Formula & Space group & Functional & Density ρ [g/cc] & Atomisation energy per atom [eV per atom] \\
\hline
AgSc(TeO3)2 & P-3 & r²SCAN & 4.75 & 4.41 \\
Sc2W3N6 & P63/mcm & r²SCAN & 10.15 & 6.83 \\